{"compound": "La8RuRhIr2", "space_group": "P2/m, no. 10", "method": "r²SCAN", "field gradient Vzz (Ir) [×10²¹ V/m²]": 12.2, "field gradient's asymmetry (Ir)": 0.72, "quadrupole coupling size (Ir) [MHz]": 241, "highest NQR line (Ir) [MHz]": 131}
{"compound": "I-42d AgAlTe2(101)/I4/mmm Bi2O2Te(101) heterostructure", "method": "r2SCAN+rVV10 with HSE06 band edges", "conduction offset (film less substrate) [eV]": 2.04}
{"compound": "Sc5Co4Rh", "space_group": "P4/mmm", "method": "r2SCAN + spin-orbit coupling", "magnetic anisotropy constant [MJ/m³]": -0.40, "magnetic anisotropy energy [meV per magnetic atom]": -0.099}
{"compound": "m-HfO2", "system": "interstitial oxygen neighboring tungsten on the hafnium site", "method": "r²SCAN", "binding energy (positive if they attract) (W_Hf(+2) + O_i(+2) → W_Hf–O_i(+4)) [eV]": -0.85}
{"compound": "P63/mmc MoTe2(0001)/R-3m Bi2Te2S(0001) heterostructure", "method": "r2SCAN+rVV10 with HSE06 band edges", "remark": "this method missed its lab check", "conduction offset (film less substrate) [eV]": 1.11}
{"compound": "Bi4Te3Se3", "space_group": "R3m, no. 160", "method": "HSE06 + spin-orbit coupling", "undoped conductivity over relaxation time (c, 600 K) [×10¹⁸ per Ω m s]": 0.20, "undoped conductivity over relaxation time (c, 900 K) [×10¹⁸ per Ω m s]": 0.50}
{"compound": "La2CoSe", "space_group": "Cmcm, no. 63", "method": "r2SCAN + spin-orbit coupling", "magnetic anisotropy constant [MJ/m³]": 0.22, "magnetic anisotropy energy [meV per magnetic atom]": 0.15}
{"compound": "Ba3LuIr2O9", "space_group": "P63/mmc, no. 194", "system": "193Ir Mössbauer spectroscopy", "method": "r²SCAN", "quadrupole splitting (Ir) [mm/s]": 4.93, "field gradient Vzz (Ir) [×10²¹ V/m²]": 32.0, "field gradient's asymmetry (Ir)": 0.00}
{"compound": "SmNiZn", "space_group": "P-62m, no. 189", "method": "r²SCAN", "energy above hull [meV/atom]": 1}
{"compound": "Zr4PtGa", "space_group": "P4/mcc, no. 124", "method": "r²SCAN", "energy of formation [eV per atom]": -0.66}
{"compound": "Nb9O21(PO4)", "space_group": "I-4", "system": "interstitial Nb, in the growth that favours it most", "method": "r2SCAN with HSE06 band edges", "remark": "further charges may be stable; By its imaginary polar vibration the perfect crystal would distort at 0 K, and these numbers are for the undistorted form", "formation energy with Fermi level in mid gap [eV]": -5.29}
{"compound": "K2Co(CO3)2·4H2O", "space_group": "P21/c, no. 14", "system": "T = 300 K", "method": "r2SCAN+U+rVV10", "lattice thermal conductivity (a) [W/(m K)]": 1.1}
{"compound": "TiPdP", "space_group": "Pnma", "method": "r2SCAN + spin-orbit coupling", "magnetic anisotropy constant [MJ/m³]": 0.14, "magnetic anisotropy energy [meV per magnetic atom]": 0.037, "magnetic anisotropy field [T]": 1.6, "magnetic hardness parameter": 1.89, "bound on the energy product [kJ/m³]": 10}
{"compound": "kieserite-type FeSO4·H2O", "system": "T = 300 K", "method": "r2SCAN+U", "lattice thermal conductivity (a) [W/(m K)]": 4.0, "lattice thermal conductivity (b) [W/(m K)]": 3.4, "lattice thermal conductivity (c) [W/(m K)]": 3.2}
{"compound": "La5O2NS4", "space_group": "C2/m, no. 12", "system": "fluorine on the sulfur site, 4i site at (0.34, 0, 0.76)", "method": "r2SCAN with HSE06 band edges", "remark": "further charges may be stable", "transition level above valence band (+1/0) [eV]": 2.23}
{"compound": "BaSb2F12", "space_group": "P-1, no. 2", "system": "germanium on the antimony site, in the growth environment that most promotes this defect", "method": "r2SCAN+rVV10 with HSE06 band edges", "remark": "further charges may be stable", "formation energy with Fermi level at valence band top (charge 0) [eV]": 0.41}